PBEsol on r2SCAN+rVV10 geometries gives rutile GeO₂ (stress-free, space group P42/mnm, the ideal rutile cell's axes a ≤ b) (remark: not checked against measurements) a site-averaged aa component of the Ge Born effective charge tensor of 4.11 e, an average Born dynamical charge of Ge along b of 4.11 e, a mean Z*cc(Ge) of 4.42 e, a site-averaged aa component of the O Born effective charge tensor of -2.06 e, an average Born dynamical charge of O along b of -2.06 e and a mean Z*cc(O) of -2.21 e.

PBEsol on r2SCAN+rVV10 geometries gives a rutile cell of 8 TiO₂ formula units in which germanium replaces 7 of the titanium atoms (one quasi-random cell, stress-free, space group Immm, the ideal rutile cell's axes a ≤ b) (remark: not checked against measurements) a site-averaged aa component of the Ge Born effective charge tensor of 4.22 e, an average Born dynamical charge of Ge along b of 4.22 e, a mean Z*cc(Ge) of 4.56 e, a site-averaged aa component of the Ti Born effective charge tensor of 5.39 e, an average Born dynamical charge of Ti along b of 5.39 e and a mean Z*cc(Ti) of 6.28 e.

PBEsol on r2SCAN+rVV10 geometries predicts that Ti-site-substituted BaTiO₃ in the perovskite structure (1 Ge per 8 f.u.) (fully relaxed, R3m, pseudocubic setting, a ≤ b ≤ c) (remark: not checked against measurements) has a site-averaged aa component of the Ge Born effective charge tensor of 5.41 e, an average Born dynamical charge of Ge along b of 5.41 e, a mean Z*cc(Ge) of 5.41 e, a site-averaged aa component of the O Born effective charge tensor of -3.00 e, an average Born dynamical charge of O along b of -3.00 e and a mean Z*cc(O) of -3.00 e.